With r2SCAN+U+rVV10, we obtain for monoclinic Fe2Cl3F (No. 12) a nearest neighbours (Fe–F) of 2.06 Å and a nearest neighbours (Fe–Cl) of 2.44 Å. Calculations on monoclinic ScAt3 (No. 12) with r2SCAN+rVV10 yield a nearest neighbours (Sc–At) of 2.97 Å. With r2SCAN+rVV10, we obtain for monoclinic PdTeSe4 (No. 12) a nearest neighbours (Se–Se) of 2.43 Å, a nearest neighbours (Pd–Se) of 2.49 Å and a nearest neighbours (Te–Se) of 2.81 Å. Calculations on orthorhombic MoFeP (No. 62) with r2SCAN yield a nearest neighbours (Fe–P) of 2.20 Å and a nearest neighbours (Mo–P) of 2.43 Å. Calculations on Nb12O29 (C2/m) with r2SCAN yield a nearest neighbours (Nb–O) of 1.75 Å. Calculations on monoclinic HfGe2O6 (No. 15) with r2SCAN yield a nearest neighbours (Ge–O) of 1.73 Å and a nearest neighbours (Hf–O) of 1.97 Å. Calculations on orthorhombic ZrMoN2 (No. 62) with r2SCAN yield a nearest neighbours (Mo–N) of 2.12 Å and a nearest neighbours (Zr–N) of 2.27 Å. Calculations on NiPtIrO6 (P-31c) with r2SCAN yield a nearest neighbours (Ir–O) of 1.94 Å, a nearest neighbours (Pt–O) of 1.99 Å and a nearest neighbours (Ni–O) of 2.06 Å. With r2SCAN+rVV10, we obtain for InSbS3 (Pnma) a nearest neighbours (Sb–S) of 2.53 Å and a nearest neighbours (In–S) of 2.56 Å. With r2SCAN, we obtain for tetragonal TiTaC2 (No. 123) a nearest neighbours (Ta–C) of 2.20 Å and a nearest neighbours (Ti–C) of 2.20 Å. With r2SCAN, we obtain for monoclinic AgAu2F8 (No. 14) a nearest neighbours (Au–F) of 1.91 Å and a nearest neighbours (Ag–F) of 2.10 Å. Calculations on trigonal AgCu2Se2 (No. 164) with r2SCAN+rVV10 yield a nearest neighbours (Cu–Se) of 2.33 Å and a nearest neighbours (Ag–Cu) of 2.74 Å.